DFT results

SOGGA predicts that Hf3Pt in Pm-3n has a heat of formation of -0.6 eV atom⁻¹.

SOGGA gives La2PdAgO6 in R-3, no. 148 (remark: doubtful: it includes the strain energy of another functional's geometry) a heat of formation of -1.9 eV atom⁻¹.

PET-MAD-S 1.6 (machine-learned potential) gives Be4CdTe5 in P3m1, no. 156 a heat of formation of -0.4 eV atom⁻¹.

hybrid DFT (HSE06) gives Fe3Pt2PdNi6 in Pmm2, no. 25 a heat of formation of -0.3 eV atom⁻¹.

SevenNet-0 (machine-learned potential) gives Ba4CuPdSi6 in Fmm2, no. 42 a heat of formation of -0.6 eV atom⁻¹.

DFT-LDA gives CoIrAl in F-43m, no. 216 (remark: doubtful: it includes the strain energy of another functional's geometry) a heat of formation of 0.0 eV atom⁻¹.

BLYP predicts that Rb2CsRhF6 in Fm-3m (remark: doubtful: it includes the strain energy of another functional's geometry) has a heat of formation of -2.5 eV atom⁻¹.

DFT (PBEsol) gives Mg2VTaN4 in P2/m, no. 10 a heat of formation of -1.2 eV atom⁻¹.